Ge2Si2BrCl (P-3m1), temperature: 300, bands: hse06, carriers: electrons, doping: 19 | phonons at Γ and the response to a field (r2SCAN+rVV10) | static dielectric constant used in AMSET: 8.4 | effective polar-optical-phonon (POP) energy: 11 meV